Relaxed structures from a DFT study of interstitial O near the interface of SiO2 on Si(111)

They can include metastable forms and reference structures, such as a clean host or a free molecule. Learned potentials proposed many of the starting structures, and made any amorphous part.

A periodic cell (H6O86Si182, charge -2), relaxed in r2SCAN:
274
Lattice="11.5491 0 0 0 13.3358 0 -0.2515 0.7446 30.4363" pbc="T T T"
Si 9.536 3.632 0.53
Si 7.62 0.192 0.637
Si 11.441 0.282 0.685
Si 1.965 3.446 0.715
Si 0.046 6.888 0.696
Si 3.763 6.936 0.693
Si 1.86 10.271 0.706
Si 5.62 10.325 0.687
Si 9.588 10.256 0.656
Si 3.782 0.379 0.766
Si 5.678 3.593 0.799
Si 7.629 6.851 0.832
Si 7.651 2.457 1.376
Si 11.458 2.512 1.414
Si 7.599 9.16 1.351
Si 1.851 12.514 1.428
Si 1.911 5.714 1.461
Si 9.622 5.806 1.47
Si 3.759 9.147 1.508
Si 11.497 9.126 1.461
Si 5.678 12.517 1.497
Si 9.548 12.465 1.475
Si 5.664 5.815 1.554
Si 3.824 2.492 1.736
Si 7.649 2.463 3.77
Si 11.475 2.489 3.797
Si 1.881 5.766 3.829
Si 9.593 5.795 3.825
Si 7.623 9.148 3.751
Si 11.481 9.129 3.818
Si 1.851 12.488 3.804
Si 9.552 12.47 3.827
Si 5.688 5.813 3.89
Si 3.778 9.142 3.854
Si 5.694 12.49 3.852
Si 3.796 2.477 4.027
Si 1.826 1.355 4.649
Si 9.559 1.363 4.602
Si 7.645 4.689 4.588
Si 11.496 4.688 4.638
Si 1.853 8.005 4.604
Si 5.714 8.047 4.627
Si 9.541 8.031 4.592
Si 3.764 11.372 4.631
Si 7.623 11.353 4.603
Si 11.481 11.358 4.604
Si 5.747 1.359 4.669
Si 3.783 4.71 4.716
Si 1.836 1.348 7.01
Si 5.732 1.352 7.014
Si 9.558 1.359 6.967
Si -0.059 4.691 6.988
Si 3.785 4.701 7.044
Si 7.643 4.696 6.953
Si 1.857 8.014 6.962
Si 5.715 8.039 6.985
Si 9.55 8.027 6.967
Si 7.633 11.349 6.968
Si 3.773 11.364 6.994
Si 11.477 11.355 6.965
Si 7.647 0.229 7.775
Si 11.458 0.231 7.787
Si 3.781 0.251 7.789
Si 1.851 3.577 7.79
Si 5.729 3.585 7.768
Si 9.556 3.584 7.755
Si 3.784 6.929 7.782
Si 7.628 6.914 7.778
Si 11.48 6.918 7.765
Si 1.841 10.234 7.759
Si 9.555 10.245 7.774
Si 5.705 10.256 7.782
Si 1.854 3.58 10.137
Si 5.735 3.583 10.114
Si 9.557 3.588 10.107
Si -0.057 6.917 10.128
Si 3.785 6.916 10.13
Si 7.627 6.917 10.149
Si 1.834 10.223 10.117
Si 9.558 10.246 10.145
Si 5.709 10.25 10.142
Si 7.639 13.563 10.127
Si 11.454 13.562 10.147
Si 3.783 0.249 10.158
Si -0.086 2.464 10.893
Si 3.801 2.5 10.898
Si 7.651 2.45 10.897
Si 1.867 5.8 10.933
Si 5.693 5.79 10.932
Si 9.566 5.813 10.907
Si 3.769 9.136 10.901
Si 7.636 9.144 10.945
Si 1.841 12.442 10.896
Si 5.714 12.467 10.944
Si -0.086 9.12 10.966
Si 9.53 12.458 10.977
Si 7.667 2.445 13.246
Si -0.08 2.464 13.235
Si 3.814 2.528 13.245
Si 3.761 9.128 13.243
Si 1.832 12.422 13.242
Si 1.879 5.798 13.3
Si 5.684 5.776 13.297
Si 9.584 5.817 13.258
Si -0.099 9.105 13.347
Si 7.644 9.146 13.315
Si 5.718 12.465 13.31
Si 9.505 12.462 13.354
Si 1.887 1.351 13.856
Si 5.713 1.386 14.022
Si -0.054 4.676 14.041
Si 7.663 4.677 13.957
Si 5.694 8.023 13.986
Si 3.775 11.339 14.031
Si 9.575 1.366 14.13
Si 1.863 8.014 14.099
Si 11.431 11.345 14.088
Si 3.764 4.705 14.224
Si 9.513 7.992 14.188
Si 7.592 11.335 14.231
Si 1.921 1.317 16.14
Si 7.687 4.637 16.27
Si 5.682 8.015 16.305
Si 5.7 1.397 16.359
Si -0.027 4.684 16.385
Si 3.745 11.315 16.372
Si 11.372 11.323 16.443
Si 9.604 1.384 16.521
Si 1.851 8.006 16.459
Si 9.489 7.912 16.598
Si 3.752 4.706 16.686
Si 7.553 11.315 16.666
Si 3.794 13.554 17.033
Si 1.776 10.261 17.126
Si 0.061 13.579 17.07
Si 1.783 3.406 17.196
Si 5.794 3.618 17.183
Si 7.44 6.764 17.199
Si 7.593 13.647 17.176
Si 9.61 3.653 17.256
Si -0.041 6.86 17.256
Si 5.554 10.134 17.311
Si 3.83 7.036 17.357
Si 9.499 10.142 17.377
H 3.753 13.596 18.512
O 0.556 13.724 18.63
O 6.886 6.429 18.735
O 1.742 10.376 18.738
O 7.388 0.631 18.773
O 1.452 2.935 18.75
O 6.164 3.835 18.78
O 9.723 3.902 18.88
O 4.105 7.436 18.949
O 5.221 9.827 18.907
O 9.58 9.977 19.014
Si 1.151 1.558 19.589
Si 0.212 6.787 19.62
Si 6.556 5.133 19.695
O 7.807 11.667 19.824
O 0.655 8.312 19.916
Si 4.497 8.728 19.904
H 1.26 5.806 19.96
O 10.281 6.231 20.097
Si 7.996 13.255 20.096
Si 1.591 9.616 20.178
O 2.534 1.056 20.253
Si 9.538 4.787 20.251
O 9.509 13.737 20.28
Si 8.796 10.473 20.366
O 7.938 4.885 20.486
O 3.126 9.238 20.558
O 0.074 1.788 20.74
O 5.285 5.309 20.683
O 7.895 9.281 20.976
O 5.497 8.474 21.165
O 1.018 10.699 21.179
O 7.161 13.713 21.37
Si 10.618 0.69 21.456
O 4.751 1.39 21.516
O 10.143 4.062 21.529
O 9.694 11.18 21.452
Si 3.149 1.473 21.683
O -0.165 12.747 21.947
O 2.687 2.986 22.046
Si 6.693 9.166 22.044
Si 11.215 10.934 22.127
Si 5.103 5.524 22.295
O 10.811 9.286 22.28
Si 6.024 0.879 22.354
O 1.254 7.09 22.439
H -0.048 8.631 22.483
O 9.922 1.649 22.608
O 6.274 10.627 22.62
O 6.588 6.07 22.656
O 3.884 6.474 22.712
Si 10.4 3.182 22.852
O 2.657 13.82 22.872
O 5.039 4.125 23.132
O 6.617 2.055 23.277
O 0.388 3.177 23.253
O 5.587 13.021 23.326
Si 1.951 3.437 23.439
Si 2.333 6.497 23.377
O 7.118 8.391 23.42
O 0.034 11.16 23.731
O 2.224 4.928 23.862
Si 6.044 11.594 23.888
Si 7.035 6.873 23.964
Si 5.982 3.267 24.113
O 9.668 3.896 24.106
Si 2.303 0.815 24.426
O 2.466 2.414 24.603
O 8.434 6.285 24.569
O 7.203 4.053 24.794
O 7.357 11.759 24.845
O 0.786 13.788 24.788
O 2.338 7.194 24.912
O 4.846 11.111 24.852
H 9.907 13.07 24.875
Si 8.649 4.723 25.007
O 5.827 6.631 25.044
O 2.335 10.9 25.044
Si 0.732 10.68 25.057
O 5.092 2.747 25.364
O 0.543 9.123 25.382
O 3.328 13.323 25.377
Si 3.562 11.738 25.612
Si 11.144 13.117 25.644
Si 1.464 7.959 26.002
O 0.121 11.674 26.206
Si 7.574 11.984 26.429
O 9.091 4.643 26.577
Si 5.747 6.249 26.61
O 7.551 13.554 26.827
O 10.852 0.719 26.942
Si 5.107 3.212 26.904
O 0.359 7.135 26.92
O 8.973 11.298 26.882
O 5.782 4.681 27.006
O 2.476 8.573 27.144
O 7.07 6.97 27.166
O 3.81 11.538 27.214
O 4.399 6.794 27.282
O 6.419 11.268 27.282
O 3.64 3.27 27.564
O 5.93 2.121 27.767
O 8.494 2.428 27.842
O 10.658 9.379 27.837
O 1.539 1.763 27.92
O 10.939 3.206 27.871
Si 9.414 3.742 27.876
Si 7.325 1.347 27.954
Si -0.066 1.685 28.036
Si 10.946 7.782 28.039
Si 3.764 8.094 27.969
O 4.894 9.248 27.992
Si 5.05 10.853 27.986
O 9.503 7.047 28.089
Si 9.326 10.27 28.071
O 8.087 9.226 28.221
Si 8 7.612 28.272
Si 2.687 2.61 28.666
O 9.182 4.482 29.317
O 7.344 14.037 29.443
O 11.076 1.078 29.488
O 0.05 7.581 29.511
O 3.388 7.716 29.499
O 9.447 11.11 29.453
O 5.113 11.339 29.525
O 3.504 1.551 29.604
O 2.011 3.802 29.566
O 7.308 7.227 29.671
H 1.63 10.977 29.65
H 5.26 4.352 29.755

A periodic cell (H6O86Si182), relaxed in r2SCAN:
274
Lattice="11.5491 0 0 0 13.3358 0 -0.2515 0.7446 30.4363" pbc="T T T"
O 8.599 6.481 0.415
Si 9.574 3.513 0.531
Si 7.577 0.162 0.621
Si 11.416 0.217 0.68
Si 1.95 3.413 0.673
Si 5.676 3.55 0.738
Si 0.055 6.83 0.652
Si 3.649 6.979 0.706
Si 1.802 10.265 0.69
Si 9.574 10.258 0.654
Si 5.479 10.41 0.663
Si 3.743 0.386 0.773
Si 7.245 7.179 0.885
Si 7.642 2.427 1.364
Si 11.481 2.438 1.415
Si 1.888 5.673 1.446
Si 9.735 5.674 1.372
Si 11.457 9.077 1.433
Si 7.489 9.391 1.389
Si 1.825 12.496 1.435
Si 5.53 5.782 1.464
Si 3.694 9.169 1.535
Si 9.509 12.457 1.49
Si 5.624 12.557 1.514
Si 3.806 2.502 1.722
Si 9.51 5.819 3.74
Si 7.618 2.464 3.756
Si 11.449 2.488 3.79
Si 1.829 5.776 3.809
Si 5.655 5.847 3.844
Si 11.447 9.134 3.793
Si 7.563 9.185 3.79
Si 1.816 12.501 3.805
Si 9.52 12.48 3.836
Si 3.727 9.172 3.871
Si 5.653 12.506 3.863
Si 3.769 2.494 4.013
Si 1.802 1.371 4.649
Si 9.53 1.375 4.599
Si 7.597 4.699 4.552
Si 11.429 4.707 4.586
Si 1.809 8.013 4.597
Si 9.5 8.045 4.557
Si 5.66 8.069 4.623
Si 3.725 11.398 4.647
Si 7.586 11.394 4.624
Si 11.449 11.363 4.595
Si 5.715 1.377 4.667
Si 3.745 4.731 4.682
Si 7.613 4.72 6.926
Si 9.521 8.048 6.942
Si 1.82 1.371 7.006
Si 5.712 1.376 7.012
Si 9.537 1.38 6.963
Si 3.77 4.731 7.021
Si 11.454 4.718 6.951
Si 1.829 8.033 6.956
Si 5.689 8.059 6.986
Si 3.749 11.391 7.003
Si 7.61 11.376 6.983
Si 11.457 11.374 6.957
Si 9.528 3.608 7.735
Si 11.45 6.939 7.747
Si 3.764 0.279 7.791
Si 7.627 0.259 7.78
Si 11.442 0.253 7.777
Si 1.827 3.609 7.758
Si 5.709 3.61 7.755
Si 7.608 6.935 7.76
Si 3.759 6.952 7.775
Si 1.82 10.255 7.751
Si 5.682 10.282 7.779
Si 9.538 10.265 7.762
Si 7.63 0.261 10.134
Si 11.449 0.257 10.139
Si 1.847 3.613 10.117
Si 5.729 3.614 10.104
Si 9.544 3.617 10.091
Si -0.071 6.945 10.115
Si 3.778 6.945 10.126
Si 7.621 6.946 10.133
Si 1.829 10.254 10.107
Si 5.701 10.287 10.14
Si 9.554 10.277 10.133
Si 3.776 0.282 10.158
Si 3.797 2.534 10.89
Si 7.643 2.486 10.9
Si 11.456 2.498 10.878
Si 1.857 5.832 10.916
Si 5.693 5.821 10.92
Si 9.556 5.837 10.893
Si -0.088 9.152 10.948
Si 3.765 9.17 10.889
Si 7.631 9.178 10.924
Si 1.836 12.472 10.887
Si 5.706 12.505 10.953
Si 9.527 12.49 10.968
Si -0.074 2.504 13.226
Si 3.828 2.564 13.242
Si 9.584 5.843 13.245
Si 3.777 9.172 13.231
Si 1.841 12.46 13.234
Si 7.671 2.486 13.256
Si 1.885 5.835 13.282
Si 5.702 5.813 13.285
Si -0.085 9.149 13.328
Si 7.65 9.188 13.289
Si 5.717 12.517 13.327
Si 9.514 12.503 13.346
Si 1.896 1.39 13.838
Si -0.046 4.718 14.032
Si 7.67 4.713 13.984
Si 5.71 8.061 13.964
Si 3.779 11.378 14.04
Si 5.726 1.438 14.064
Si 9.584 1.405 14.131
Si 9.525 8.03 14.131
Si 1.882 8.055 14.068
Si -0.107 11.388 14.08
Si 3.779 4.749 14.194
Si 7.601 11.377 14.21
Si 1.952 1.372 16.121
Si 7.718 4.691 16.311
Si 5.726 8.063 16.281
Si 5.736 1.477 16.424
Si 0.003 4.736 16.381
Si 1.912 8.065 16.426
Si 3.766 11.369 16.389
Si 11.4 11.386 16.439
Si 9.629 1.431 16.53
Si 9.511 7.975 16.521
Si 3.793 4.768 16.642
Si 7.572 11.364 16.638
Si 3.819 13.615 17.04
Si 1.792 10.304 17.119
Si 0.098 13.645 17.073
Si 1.843 3.476 17.153
Si 7.497 6.839 17.195
Si -0.012 6.952 17.175
Si 7.625 13.682 17.207
Si 5.816 3.721 17.255
Si 9.651 3.698 17.273
Si 3.886 7.079 17.331
Si 5.585 10.176 17.294
Si 9.518 10.182 17.317
H 3.738 13.641 18.517
O 0.602 0.468 18.643
O 1.575 3.01 18.727
O 1.68 10.341 18.749
O 7.448 0.582 18.83
O 7.014 6.574 18.765
O 9.793 3.911 18.908
O 6.095 4.046 18.858
O 4.199 7.446 18.929
O 5.282 9.861 18.898
O 9.584 9.917 18.951
Si 0.241 6.829 19.501
Si 1.249 1.649 19.553
Si 6.632 5.312 19.753
H 1.315 5.861 19.823
Si 4.6 8.733 19.887
O 8.026 11.681 20.007
O 10.355 6.266 20.073
O 0.657 8.294 20.104
Si 1.666 9.571 20.167
Si 8.072 13.282 20.17
O 2.582 1.109 20.278
Si 9.601 4.828 20.252
O 9.588 13.793 20.34
Si 8.931 10.388 20.362
O 8.017 4.954 20.496
O 3.19 9.198 20.524
O 0.162 1.936 20.701
O 5.512 5.621 20.862
O 8.022 9.272 21.067
O 5.586 8.524 21.16
O 1.169 10.634 21.261
Si 10.7 0.897 21.422
O 10.095 10.778 21.389
O 4.824 1.341 21.524
O 7.26 13.737 21.452
O 10.196 4.15 21.566
Si 3.233 1.459 21.711
O -0.054 12.917 21.9
Si -0.078 11.307 22.011
Si 6.754 9.211 22.094
O 2.826 2.962 22.158
Si 6.091 0.899 22.414
Si 5.398 5.742 22.494
O 6.307 10.732 22.509
O 1.473 6.791 22.557
O 10.097 1.751 22.656
Si 10.509 3.314 22.901
O 4.042 6.582 22.87
H 0.604 6.998 22.909
O 2.687 13.776 22.858
O 5.233 4.249 23.121
O 6.74 6.346 23.063
O 0.513 3.441 23.229
O 6.663 2.101 23.301
O 5.643 13.061 23.403
Si 2.075 3.405 23.532
O 7.138 8.606 23.529
Si 2.632 6.365 23.617
O -0.01 10.873 23.551
Si 6.072 11.582 23.86
Si 6.063 3.333 24.143
O 2.544 4.823 24.078
O 9.76 3.889 24.182
Si 2.289 0.713 24.415
Si 7.243 7.218 24.474
O 8.625 6.259 24.644
O 2.39 2.3 24.675
O 0.756 13.634 24.675
O 4.839 11.049 24.758
O 7.366 11.697 24.843
H 9.873 13.03 24.814
O 7.287 4.007 24.911
Si 0.726 10.582 24.946
O 2.311 10.858 24.895
O 2.403 7.173 25.005
Si 8.715 4.723 25.066
O 5.059 2.82 25.312
O 0.565 9.027 25.291
O 5.95 6.574 25.39
O 3.299 13.227 25.373
Si 3.558 11.636 25.541
Si 11.107 13.044 25.593
O 7.758 8.214 25.835
O 0.051 11.556 26.046
Si 1.502 7.965 26.064
Si 7.571 11.906 26.43
O 9.14 4.573 26.632
O 7.586 13.476 26.83
Si 5.061 3.13 26.892
Si 5.707 6.16 26.919
O 8.964 11.224 26.894
O 10.872 13.932 26.916
O 0.436 7.126 26.956
O 2.515 8.661 27.126
O 3.774 11.38 27.133
O 5.728 4.568 27.188
Si 8.017 7.799 27.348
O 6.389 11.22 27.276
O 4.263 6.692 27.433
O 3.57 3.147 27.5
O 5.864 1.967 27.675
O 9.448 7.069 27.651
Si 7.285 1.268 27.939
O 8.43 2.381 27.896
O 10.916 3.068 27.882
Si 9.408 3.654 27.905
O 6.85 6.806 27.894
O 10.667 9.368 27.865
Si -0.09 1.558 28.049
O 1.513 1.628 27.964
Si 10.87 7.74 27.96
Si 3.728 8.083 28.017
Si 5.024 10.789 27.969
O 4.916 9.178 28.061
Si 9.299 10.215 28.107
O 8.089 9.14 28.306
Si 2.654 2.532 28.65
O 9.233 4.423 29.333
O 7.27 13.972 29.439
O 11.016 0.94 29.484
O 1.985 3.747 29.529
O -0.167 7.424 29.464
O 3.212 7.817 29.526
O 9.404 11.103 29.46
O 5.018 11.353 29.489
O 3.506 1.522 29.608
H 1.611 10.974 29.637
H 5.242 4.305 29.699

A periodic cell (H6O86Si182), relaxed in r2SCAN:
274
Lattice="11.5491 0 0 0 13.3358 0 -0.2515 0.7446 30.4363" pbc="T T T"
Si 9.589 3.52 0.528
O 8.603 6.519 0.466
Si 7.589 0.222 0.592
Si 11.466 0.27 0.694
Si 1.972 3.46 0.72
Si 0.156 6.897 0.745
Si 3.69 6.957 0.706
Si 1.826 10.297 0.708
Si 9.629 10.311 0.696
Si 5.507 10.454 0.699
Si 3.771 0.436 0.776
Si 5.706 3.593 0.775
Si 7.262 7.228 0.955
Si 9.792 5.701 1.325
Si 7.663 2.462 1.4
Si 11.504 2.478 1.445
Si 7.527 9.443 1.406
Si 1.862 12.53 1.446
Si 1.938 5.695 1.548
Si 5.561 5.812 1.528
Si 11.492 9.13 1.511
Si 3.72 9.172 1.507
Si 9.532 12.522 1.474
Si 5.652 12.607 1.523
Si 3.832 2.539 1.75
Si 9.563 5.832 3.719
Si 7.635 2.487 3.785
Si 11.468 2.514 3.817
Si 7.589 9.21 3.805
Si 1.842 12.525 3.816
Si 9.536 12.519 3.83
Si 1.871 5.794 3.888
Si 5.686 5.867 3.894
Si 3.748 9.181 3.857
Si 11.471 9.168 3.852
Si 5.675 12.536 3.872
Si 3.789 2.516 4.04
Si 9.548 1.401 4.62
Si 7.642 4.724 4.562
Si 11.456 4.726 4.621
Si 1.837 8.04 4.631
Si 5.681 8.096 4.639
Si 9.521 8.055 4.566
Si 3.748 11.41 4.641
Si 7.608 11.422 4.629
Si 11.465 11.405 4.609
Si 1.82 1.391 4.666
Si 5.732 1.398 4.692
Si 3.782 4.743 4.736
Si 7.632 4.735 6.938
Si 1.826 1.385 7.022
Si 5.718 1.387 7.032
Si 9.543 1.397 6.982
Si 11.463 4.73 6.981
Si 1.842 8.051 6.983
Si 5.697 8.076 7.002
Si 9.529 8.056 6.951
Si 3.758 11.401 7.002
Si 7.619 11.392 6.989
Si 11.461 11.4 6.968
Si 3.785 4.739 7.065
Si 3.767 0.287 7.801
Si 7.633 0.271 7.792
Si 11.445 0.273 7.794
Si 1.834 3.618 7.785
Si 5.727 3.62 7.775
Si 9.537 3.622 7.761
Si 7.615 6.946 7.771
Si 3.768 6.966 7.797
Si 11.459 6.953 7.763
Si 1.824 10.276 7.76
Si 5.689 10.298 7.788
Si 9.545 10.278 7.762
Si 7.623 0.264 10.143
Si 1.841 3.615 10.142
Si 5.73 3.615 10.12
Si 9.538 3.625 10.116
Si 7.616 6.948 10.141
Si -0.076 6.952 10.129
Si 3.771 6.951 10.144
Si 1.818 10.265 10.113
Si 5.694 10.293 10.148
Si 9.548 10.284 10.132
Si 3.764 0.284 10.168
Si 11.439 0.269 10.151
Si 3.795 2.534 10.903
Si 7.638 2.484 10.916
Si 11.445 2.504 10.902
Si 1.847 5.834 10.932
Si 5.686 5.822 10.926
Si 9.551 5.848 10.911
Si 3.752 9.178 10.892
Si 7.627 9.18 10.918
Si 1.818 12.48 10.898
Si 11.45 9.16 10.953
Si 5.694 12.511 10.957
Si 9.52 12.495 10.974
Si 3.747 9.172 13.23
Si 1.801 12.46 13.243
Si -0.101 2.501 13.251
Si 7.652 2.475 13.269
Si 3.815 2.556 13.256
Si 1.861 5.829 13.299
Si 5.68 5.807 13.285
Si 9.569 5.85 13.264
Si -0.111 9.15 13.33
Si 7.635 9.178 13.277
Si 5.689 12.514 13.327
Si 9.493 12.502 13.351
Si 1.874 1.389 13.845
Si 5.687 8.059 13.938
Si 7.652 4.708 13.971
Si 3.739 11.382 14.026
Si 5.71 1.425 14.088
Si -0.072 4.713 14.056
Si 1.849 8.053 14.069
Si 11.404 11.378 14.104
Si 9.556 1.398 14.159
Si 3.759 4.74 14.202
Si 9.506 8.038 14.156
Si 7.577 11.364 14.178
Si 1.911 1.36 16.125
Si 5.688 8.056 16.244
Si 7.686 4.678 16.289
Si -0.042 4.718 16.409
Si 1.861 8.054 16.421
Si 3.697 11.371 16.363
Si 5.715 1.443 16.453
Si 11.325 11.356 16.472
Si 9.58 1.411 16.566
Si 3.76 4.751 16.647
Si 9.481 7.978 16.557
Si 7.521 11.328 16.582
Si 3.775 13.604 17.047
Si 1.735 10.292 17.127
Si 0.056 13.618 17.063
Si 1.804 3.459 17.165
Si 5.792 3.695 17.235
Si 7.461 6.831 17.152
Si -0.05 6.932 17.2
Si 5.518 10.181 17.228
Si 7.594 13.605 17.225
Si 9.595 3.686 17.299
Si 3.845 7.075 17.29
Si 9.422 10.175 17.399
H 3.685 13.618 18.525
O 0.586 13.76 18.624
O 1.535 2.981 18.739
O 6.982 6.551 18.715
O 6.121 4.001 18.834
O 5.184 9.913 18.817
O 1.618 10.33 18.756
O 9.688 3.91 18.939
O 4.154 7.472 18.863
O 7.423 13.661 18.857
O 9.364 9.977 19.035
Si 1.187 1.614 19.545
Si 0.213 6.798 19.529
Si 6.586 5.308 19.705
H 1.29 5.83 19.841
Si 4.589 8.755 19.834
O 10.336 6.227 20.12
O 0.631 8.268 20.11
Si 1.643 9.545 20.169
O 2.488 1.073 20.313
Si 9.525 4.822 20.291
Si 8.033 13.18 20.265
O 9.586 13.61 20.329
O 7.85 11.587 20.434
O 7.94 5.012 20.537
O 3.168 9.182 20.496
Si 8.805 10.266 20.551
O 0.056 1.883 20.653
O 5.383 5.609 20.731
O 5.623 8.512 20.994
O 8.056 9.029 21.223
O 1.15 10.584 21.287
O 7.34 0.669 21.443
Si 10.662 0.801 21.407
O 4.772 1.014 21.423
O 10.075 10.667 21.458
O 10.07 4.111 21.616
Si 3.231 1.332 21.711
O -0.069 12.851 21.921
Si -0.103 11.237 22.043
O 3.031 2.868 22.218
Si 5.312 5.989 22.314
Si 6.809 8.673 22.282
Si 6.048 0.768 22.377
O 10.079 1.681 22.644
O 1.277 6.73 22.609
O 6.465 7.04 22.667
O 3.863 6.592 22.75
O 6.168 10.135 22.824
Si 10.549 3.23 22.869
O 2.653 13.713 22.895
O 0.59 3.331 23.003
H 0.433 6.971 22.998
O 5.563 4.603 23.121
O 5.853 12.74 23.183
O 6.229 2.028 23.348
Si 2.114 3.337 23.482
Si 2.511 6.328 23.583
O 0.009 10.842 23.595
O 7.775 8.571 23.765
Si 6.104 11.313 23.891
O 2.519 4.777 24.017
Si 6.041 3.432 24.095
O 9.964 3.785 24.262
Si 2.256 0.683 24.443
O 8.719 6.101 24.459
O 2.332 2.275 24.686
O 0.732 13.581 24.695
O 7.434 3.792 24.816
Si 7.775 7.39 24.83
O 4.844 11.081 24.88
O 7.388 11.533 24.892
H 9.839 13.033 24.919
Si 8.807 4.596 25.026
O 2.361 7.1 25.006
Si 0.728 10.566 24.995
O 2.309 10.87 24.986
O 4.953 3.195 25.277
O 0.591 9.006 25.342
O 3.292 13.248 25.419
O 6.383 6.718 25.483
Si 3.555 11.661 25.619
Si 11.101 13.021 25.651
Si 1.514 7.922 26.088
O 0.025 11.525 26.095
O 8.435 8.05 26.189
Si 7.575 11.819 26.461
O 9.122 4.638 26.631
O 7.556 13.398 26.835
Si 5.114 3.282 26.873
Si 5.935 6.235 26.962
O 0.446 7.103 27.008
O 8.974 11.171 26.963
O 10.959 13.932 26.971
O 2.557 8.581 27.149
O 5.933 4.642 27.202
O 3.771 11.417 27.216
O 4.451 6.768 27.305
O 6.409 11.123 27.323
O 5.898 2.006 27.479
O 3.675 3.335 27.595
O 8.477 2.341 27.724
Si 8.287 7.715 27.75
O 10.936 3.114 27.82
Si 7.286 1.281 27.851
O 1.59 1.771 27.917
Si 9.409 3.641 27.864
O 10.73 9.349 27.921
Si -0.01 1.631 28.039
Si 3.792 8.04 28.03
Si 5.022 10.811 28.037
O 6.974 6.839 28.074
Si 11.057 7.758 28.151
O 4.887 9.209 28.195
Si 9.388 10.229 28.196
O 9.645 6.975 28.251
O 8.213 9.141 28.547
Si 2.712 2.649 28.671
O 9.179 4.311 29.327
O 7.236 0.772 29.399
O 11.129 1.052 29.496
O 3.32 7.605 29.515
O 9.542 11.171 29.504
O 5.063 11.436 29.528
O 3.537 1.603 29.616
O 2.004 3.828 29.566
O 0.248 7.617 29.576
H 5.275 4.359 29.736
H 1.584 10.996 29.653
